Calculated properties

Co2MnPd (space group P4mm, tetragonal), (110)-oriented surface, film thickness 3.9 Å; PBE; mean nearest-neighbour (NN) spacing: 2.409 Å; film thickness t from the outermost nuclear positions: 2.051 Å; shortest interatomic contact: 2.253 Å
Bi2SeTe2 (space group R3m, rhombohedral), two-dimensional crystal, 2-layer-thick film; PBE+D3(BJ); mean nearest-neighbour (NN) spacing: 3.022 Å; distance between the outermost atomic planes: 17.33 Å; average interlayer spacing: 9.910 Å
GeO4Si (space group P21, monoclinic), (001)-oriented surface, film thickness 7.0 Å; PBEsol; mean nearest-neighbour (NN) spacing: 1.627 Å; film thickness t from the outermost nuclear positions: 6.555 Å; shortest interatomic contact: 1.621 Å
AsCeNi (space group P63/mmc, hexagonal), (11-20)-oriented surface, film thickness 4.0 Å; PBEsol; mean nearest-neighbour (NN) spacing: 2.462 Å; film thickness t from the outermost nuclear positions: 2.497 Å; shortest interatomic contact: 2.336 Å
NiCuZn2 (space group Pmmm), (110) surface, 8.4 Å film; PBEsol; mean nearest-neighbour (NN) spacing: 2.490 Å; film thickness t from the outermost nuclear positions: 6.553 Å; shortest interatomic contact: 2.438 Å
Ba2P (space group R-3m, rhombohedral), (10-11)-oriented surface, film thickness 7.8 Å; PBEsol; mean nearest-neighbour (NN) spacing: 3.039 Å; film thickness t from the outermost nuclear positions: 5.175 Å; shortest interatomic contact: 3.014 Å
Cu3InO2 (space group R-3m, rhombohedral), (0001)-oriented surface, film thickness 6.5 Å; PBEsol; mean nearest-neighbour (NN) spacing: 1.915 Å; film thickness t from the outermost nuclear positions: 4.101 Å; shortest interatomic contact: 1.823 Å
Co5Ir (space group Cmmm, orthorhombic), (010)-oriented surface, film thickness 5.3 Å; PBEsol; mean nearest-neighbour (NN) spacing: 2.507 Å; film thickness t from the outermost nuclear positions: 3.546 Å; shortest interatomic contact: 2.507 Å
B27-titanium monoboride, (001)-oriented surface, film thickness 6.8 Å; PBEsol; mean nearest-neighbour (NN) spacing: 2.001 Å; film thickness t from the outermost nuclear positions: 5.658 Å; shortest interatomic contact: 1.722 Å
3R-WS2 (space group R3m), sheet, 3 layers; PBE+D3(BJ); mean nearest-neighbour (NN) spacing: 2.409 Å; distance between the outermost atomic planes: 15.27 Å; average interlayer spacing: 6.060 Å
GePt2Si (space group Pmc21, orthorhombic), (010)-oriented surface, film thickness 18.3 Å; PBE; mean nearest-neighbour (NN) spacing: 2.430 Å; film thickness t from the outermost nuclear positions: 16.82 Å; shortest interatomic contact: 2.342 Å
GeS2Se2Sn (space group Pm, monoclinic), two-dimensional crystal, 3-layer-thick film; PBE+D3(BJ); mean nearest-neighbour (NN) spacing: 2.526 Å; distance between the outermost atomic planes: 14.77 Å; average interlayer spacing: 5.870 Å